Task: estimate the DFT (LDA) result for Co3Ni2Si10 (C2/m, no. 12).
Answer: density of states within about 0.4 eV of the Fermi energy 0.207 states/eV per atom

Q: What does DFT-PBE give for Zr2ScRu3P3 (Amm2)?
A: The density of states within about 0.4 eV of the Fermi energy is 0.531 states/eV per atom and the excess enthalpy over a mechanical mixture of P-62m ScRuP and P-62m ZrRuP is 6.826 meV per atom.